MnAl in Pm3̄m, Re substituting for Mn (Re_Mn), 1/16 substitution by PBEsol+DMFT → largest lasting magnetic moment of any d shell in the paramagnetic regime 2.610 μB, largest instantaneous d-shell magnetic moment 2.991 μB
InCu₃O₂ in Ibam, neutral Cu-on-In antisite defect (Cu_In), supercell of 36 atoms by AM05+U → DOS within ~0.4 eV of E_F 0.110 states/eV per atom
Sr₅SSe₄ in I4/mmm, (100) slab, 4.4 Å thick film by HISS → electron affinity 1.9 eV
BaMnFeAs₂ in I4̄m2, neutral Fe vacancy (V_Fe), supercell of 25 atoms by r²SCAN (remark: doubtful) → DOS within ~0.4 eV of E_F 0.585 states/eV per atom, spin polarization near E_F 0.04 %, net spin magnetic moment per cell 31.11 μB
LuOH in R3̄m by r2SCAN+rVV10 → m_e* 0.71 m_e
Ta2Mn in I4/mmm, (001) surface, 14.5 Å film by r2SCAN+rVV10 → DOS within ~0.2 eV of E_F 0.658 states/eV per atom
scheelite-type CaMoO₄ in I4₁/a, (001) slab, 5.7 Å thick film by HSE06@PBE → electron affinity 3.0 eV
1T-TiSSe in P3m1 by rev-vdW-DF2 (remark: doubtful: the k-mesh, or the interpolation on it, may be too coarse) → DOS within ~0.2 eV of E_F 0.270 states/eV per atom